At the PET-MAD-S 1.6+D3(BJ) (machine-learned potential) level, LiBa2CuAs2 [P-6m2] shows a C44 of 36.32 GPa, a VRH Poisson's ratio of 0.199, a speed of sound (longitudinal, polycrystalline) of 4.202 km s⁻¹, an aggregate shear-wave velocity VS of 2.576 km s⁻¹ and a Debye temperature from elastic constants of 288.1 K.
At the r²SCAN level, ZrNi2Si2 [I4/mmm] shows an electronic density of states near the Fermi level (within about 0.2 eV) of 0.547 states/eV per atom, a Drude plasma energy ħω_p averaged over directions of 5.373 eV, an ab-plane unscreened plasma frequency of 4.659 eV, a Drude ħω_p (c-axis component) of 6.574 eV, a direction-averaged ρλ of 9.586 10⁻¹⁶ Ω m² and an in-plane ρ0 × λ (⊥ c) of 11.74 10⁻¹⁶ Ω m².
According to r²SCAN, HgGa7 [Fm-3m] has a formation energy from the elements of 0.17 eV per atom.
According to PET-OMat-S (machine-learned potential), Ag2InGaSe4 [I-42m] has a GH of 16.09 GPa, an E_VRH of 43.39 GPa, a C11 of 58.47 GPa, a C12 of 41.31 GPa, a C13 of 41.09 GPa and a C33 of 65.01 GPa.
According to SevenNet-0 (machine-learned potential), CuAuAgIn [P42/mmc] has a C44 of 8.99 GPa, a VRH Poisson's ratio of 0.450, a speed of sound (longitudinal, polycrystalline) of 3.215 km s⁻¹, an aggregate shear-wave velocity VS of 0.973 km s⁻¹ and a Debye temperature from elastic constants of 127.2 K.
According to HSE, TiNbCo2NiAl [C2/m] has a formation energy from the elements of -0.14 eV per atom.
According to DFT-LDA, Mg4RhZn [P4/mmm] has an electronic density of states near the Fermi level (within about 0.2 eV) of 0.314 states/eV per atom.
At the DFT-LDA level, Pb3CdTe4 [C2/m] shows a formation energy from the elements of -0.33 eV per atom.
According to DD-r²SCANH, Cd3HgS2Se2 [R3m] (+3.38% shear strain between [0001] and [11-20]) has a computed energy band gap of 1.19 eV.
According to SevenNet-0 (machine-learned potential), Pb2SnSe2Te [P-3m1] (+4.5% (10-10) biaxial strain) has a volume per atom of 32.2 A^3/atom.
At the DFT-LDA level, As4Se3 [Pnma] shows a formation energy from the elements of 0.01 eV per atom.
At the AM05 level, MgHfO3 [R-3] shows a computed energy band gap of 5.10 eV.